DFT results

Q: What does r²SCAN+rVV10 give for K2LiLaBi2 (space group P-4m2, #115)?
A: The average volume per atom is 37.9 Å³/atom.

Q: What does DFT-r2SCAN give for ordered K0.5Na0.5C (space group P2_13, #198)?
A: The magnetization M is 0.00 μB per atom.

Task: estimate the DFT-r2SCAN result for Sc(CN2)F (space group Pmmm, #47).
Answer: average volume per atom 14.3 Å³/atom

Task: estimate the DFT-r2SCAN result for Rb3Sb2Br9 (space group P-3m1, #164).
Answer: magnetization M 0.00 μB per atom